Compound & Space group & Method & Result \\
\hline
BaGaSbF & P4/nmm & r2SCAN+rVV10 & shortest Ba–F bond length 2.70 Å; shortest Ga–Sb bond length 2.77 Å \\
La6As2PCl3 & C2/m & r2SCAN+rVV10 & shortest La–P bond length 2.89 Å; shortest La–As bond length 2.96 Å; shortest La–Cl bond length 3.05 Å \\